LDA predicts that wurtzite GaN doped with 8.33% Gd on the cation sites ((0001) film, -3% epitaxial strain, one Ga44Gd4N48 SQS supercell) (remark: not checked against measurements) has an electromechanical coupling kt² of 0.8 %.
r²SCAN+rVV10 gives wurtzite GaN doped with 8.33% Y on the cation sites ((0001) film, +1% epitaxial strain, one Ga44Y4N48 SQS supercell) (remark: not checked against measurements) an electromechanical coupling kt² of 4.7 %.
r²SCAN gives wurtzite AlN doped with 33.3% Sc on the cation sites ((0001) film, +1% epitaxial strain, one Al32Sc16N48 SQS supercell) (remark: the same calculation in r2SCAN+rVV10 missed its lab check) an electromechanical coupling kt² of 25.3 %.
r²SCAN+rVV10 predicts that wurtzite GaN with Mg on 6.25% of the cation sites and Mo on 2.08% of the cation sites (stress-free, one quasi-random Ga44Mg3MoN48 cell) (remark: not checked against measurements) has an electromechanical coupling kt² of 2.0 %.
LDA predicts that wurtzite ZnO doped with 25% Cd on the cation sites ((0001) film, +2% epitaxial strain, one Zn36Cd12O48 SQS supercell) (remark: not checked against measurements; the gap is narrow, which makes responses unsure) has an electromechanical coupling kt² of 15.0 %.
r²SCAN+rVV10 predicts that wurtzite AlN doped with 16.7% Lu on the cation sites ((0001) film, -1% epitaxial strain, one Al40Lu8N48 SQS supercell) (remark: this method missed its lab check) has an electromechanical coupling kt² of 8.2 %.
PBEsol gives wz-AlN with Sc on 16.7% of all cation sites, added plane by plane to adjacent (0001) layers (variable-cell relaxation to zero stress, Al40Sc8N48 supercell) (remark: the same calculation in r2SCAN+rVV10 missed its lab check) an electromechanical coupling kt² of 8.8 %.
LDA gives hafnium-doped wurtzite Al0.75Sc0.25N (6.25% of the cation sites) with 2.08% compensating cation vacancies ((0001) film, -1% epitaxial strain, one Al32Sc12Hf3N48 SQS supercell) (remark: the same calculation in r2SCAN+rVV10 missed its lab check) an electromechanical coupling kt² of 21.0 %.